## 4H-SiC (P63mc), Y on Si's site, 4H polytype, quasi-cubic (k) Si site, charge -1
PBEsol (partly with r²SCAN force constants) + T-matrix results
remark: not checked against measurements; the defect's scattering is probably a little low; a weak resonance can come from the cell's size; from a small supercell, whose images affect the defect strongly
phonon frequency at the scattering resonance: 3.7 THz

## wurtzite aluminum nitride (P63mc, no. 186), vanadium atom occupying an Al lattice site, charge q = 0, 2S = 2
r²SCAN + T-matrix results
remark: not checked against measurements; leaves out scattering by the defect's spin or reorientation
phonon frequency at the scattering resonance: 4.6 THz

## cubic boron arsenide, Mo atom occupying a B lattice site, q = -1
PBEsol (partly with r²SCAN force constants) + T-matrix results
remark: not checked against measurements; from a small supercell, whose images affect the defect strongly
phonon frequency at the scattering resonance: 2.8 THz

## diamond cubic Si (Fd-3m), B on Si's site, charge -1
HSE06 (partly with r²SCAN force constants) + T-matrix results
remark: not checked against measurements
phonon frequency at the scattering resonance: 7.0 THz

## corundum (aluminium oxide), Er atom occupying an Al lattice site, charge-neutral
r²SCAN + T-matrix results
remark: not checked against measurements
phonon frequency at the scattering resonance: 3.0 THz

## cubic boron nitride, interstitial Cu, q = +1
r²SCAN + T-matrix results
remark: not checked against measurements; the defect's scattering is probably a little low; a weak resonance can come from the cell's size
phonon frequency at the scattering resonance: 2.3 THz

## β-silicon nitride, interstitial Mg, q = +2
r²SCAN + T-matrix results
remark: not checked against measurements; the defect's scattering is probably a little low; a weak resonance can come from the cell's size; this method makes the pure crystal's conductivity far too high; rough, as an atom is too loosely held to be harmonic
phonon frequency at the scattering resonance: 3.1 THz

## ZB indium(III) arsenide, P atom occupying an In lattice site, q = +2
r²SCAN + T-matrix results
remark: not checked against measurements; the defect's scattering is probably a little low; a weak resonance can come from the cell's size; the host's gap nearly or wholly closes in this functional
phonon frequency at the scattering resonance: 2.5 THz

## zinc-blende GaAs (F-43m), La on Ga's site, neutral, La relaxed off the site
HSE06 (partly with r²SCAN force constants) + T-matrix results
remark: not checked against measurements; from a small supercell, whose images affect the defect strongly; rough, as an atom is too loosely held to be harmonic
phonon frequency at the scattering resonance: 0.72 THz

## ZnInGaO4 (R3m), Sb on Ga's site, ordered model, neutral
PBEsol (partly with r²SCAN force constants) + T-matrix results
remark: not checked against measurements; the real, disordered material conducts heat much less well
phonon frequency at the scattering resonance: 1.5 THz

## carbon (C) (Fd-3m, no. 227), S on a lattice site, charge-neutral
HSE06 (partly with r²SCAN force constants) + T-matrix results
remark: not checked against measurements; from a small supercell, whose images affect the defect strongly; the force constants are rough
phonon frequency at the scattering resonance: 9.3 THz

## zinc-blende AlAs (F-43m), Zr on Al's site, charge +1
PBEsol (partly with r²SCAN force constants) + T-matrix results
remark: not checked against measurements; the defect's scattering is probably a little low; a weak resonance can come from the cell's size
phonon frequency at the scattering resonance: 1.7 THz

## α-beryllia, Zn atom occupying a Be lattice site, q = -2
PBEsol (partly with r²SCAN force constants) + T-matrix results
remark: not checked against measurements; the defect's scattering is probably a little low; a weak resonance can come from the cell's size
phonon frequency at the scattering resonance: 3.5 THz

## alpha-germanium, Pb on a lattice site, charge-neutral
r²SCAN + T-matrix results
remark: not checked against measurements
phonon frequency at the scattering resonance: 1.6 THz